Crystal  Symmetry  Functional  Mean Bader charge on titanium atoms [e]  Mean Bader charge on vanadium atoms [e]  Mean Bader charge on zinc atoms [e]
Zn$_2$VTi  P4/mmm  DFT-r2SCAN  1.09  0.50  -0.79